Computed values

[DFT (r2SCAN)] alpha-Bi2Mo3O12: shear modulus of elasticity = 28.6 GPa, modulus of elasticity = 72.6 GPa, Poisson ratio = 0.27, crystal density = 6.21 g cm⁻³, bulk modulus B = 50.2 GPa, elastic anisotropy (universal index) = 1.1; vs measured: density 6.197 g/cm³ (α, X-ray density)
[DFT (r2SCAN)] Hf4C2SbAs (space group P-6m2): shear modulus of elasticity = 71.5 GPa, modulus of elasticity = 188 GPa, Poisson ratio = 0.31, crystal density = 11.7 g cm⁻³, bulk modulus B = 165 GPa, elastic anisotropy (universal index) = 1.4